Computed values

1. H interstitial defect in a low-density amorphous InGaZnO4 network (5.24 g cm⁻³), charge state -1, H bonded to Ga (1.53 Å), closest O 2.56 Å away from H: r²SCAN (remark: a learned potential made the glass; this method's wavenumbers just missed their lab check) wavenumber of the stiffest harmonic H mode 2001 1/cm, q_Bader(H) -0.33 e
2. interstitial hydrogen in amorphous gallium zinc oxide (Ga:Zn = 1:5), charge: -1, H–Zn bonds: 1.62 Å and 1.71 Å, nearest O to H: 2.53 Å: r²SCAN (remark: a learned potential made the glass; this method's wavenumbers just missed their lab check) wavenumber of the stiffest harmonic H mode 1577 1/cm, q_Bader(H) -0.42 e